DFT results

PBEsol predicts that neutral V_S (next to 2 Mg and 2 Zn) in orthorhombic MgCdZn2S4 in Amm2 (32-atom cell, from the pure elements) has a formation energy E_f of 4.01 eV. PBEsol gives a neutral In vacancy (site 2 of 2) in In2AlP3 in P3m1 (24-atom cell, from the pure elements) (remark: doubtful) a formation energy E_f of 3.99 eV. SevenNet-0 (machine-learned potential) predicts that neutral V_Ni (4-fold site) in tetragonal Ni3S4 in I4_1/amd (28-atom cell, S-rich) has a formation energy E_f of 0.37 eV. PBE gives neutral V_Ba in double perovskite Ba2NaOsO6 (30-atom cell, from the pure elements) (remark: doubtful) a formation energy E_f of 5.69 eV. SevenNet-l3i5 (machine-learned potential) gives neutral V_O (next to 3 La, 6 O and 3 Y) in trigonal LaY2LuO6 in P3m1 (30-atom cell, from the pure elements) a formation energy E_f of 6.88 eV. LDA gives neutral Hg_i in orthorhombic CdHg2Zn2Te5 in Imm2 (30-atom cell, from the pure elements) (remark: doubtful: it includes the strain energy of another functional's geometry) a formation energy E_f of 1.36 eV. MACE-MPA-0 (machine-learned potential) predicts that a neutral Al vacancy (site 2 of 2) in InGaAl2O6 in Cm (30-atom cell, from the pure elements) (remark: doubtful: it relaxed to a cell whose proportions differ from the given one's by over 8%) has a formation energy E_f of 11.16 eV. PBEsol predicts that a neutral Pb-on-Cd antisite in Na2CdPb in F-43m (32-atom cell, from the pure elements) has a formation energy E_f of 0.34 eV. PBEsol gives neutral Al_Ga in rhombohedral GaAlO3 in R-3 (40-atom cell, from the pure elements) a formation energy E_f of -2.85 eV. PET-MAD-S 1.6 (machine-learned potential) gives neutral V_S (next to 3 Ta) in hexagonal TaWS4 in P-6m2 (24-atom cell, from the pure elements) (remark: doubtful: it includes the strain energy of another functional's geometry) a formation energy E_f of 3.29 eV. PBEsol gives neutral O_i in α-Al2O3 (40-atom cell, Al-rich) (remark: doubtful: it includes the strain energy of another functional's geometry) a formation energy E_f of 8.53 eV. LDA predicts that a neutral Zr-on-Hf antisite (site 2 of 2) in Hf3ZrO8 in P-4m2 (48-atom cell, from the pure elements) (remark: doubtful: it includes the strain energy of another functional's geometry) has a formation energy E_f of 0.27 eV. r²SCAN+D3(BJ) predicts that a neutral H interstitial in InGa3Te2S2 in P3m1 (32-atom cell, from the pure elements) has a formation energy E_f of 1.23 eV. MACE-MPA-0 (machine-learned potential) gives neutral O_i in trigonal ordered Ge0.625Si0.375 in P3m1 (48-atom cell, Si-rich) a formation energy E_f of -2.09 eV. PET-OMat-S (machine-learned potential) predicts that neutral V_Te in trigonal TaWS3Te in P3m1 (24-atom cell, from the pure elements) (remark: doubtful: it includes the strain energy of another functional's geometry) has a formation energy E_f of 2.11 eV. revPBE gives neutral V_Sc (site 1 of 2) in rhombohedral LaYSc2O6 in R3 (30-atom cell, from the pure elements) (remark: doubtful: it includes the strain energy of another functional's geometry) a formation energy E_f of 9.83 eV.